Calculated properties

crystal & space group & method & result \\
\hline
Cr₂Tl₃SbSe₆ & C2/m & r²SCAN+rVV10 & density of states at the Fermi energy including spin-orbit interaction 0.09 per eV per atom \\
FeCuLa₂O₆ & C2/m & r²SCAN+U & formation enthalpy -2.6 eV per atom \\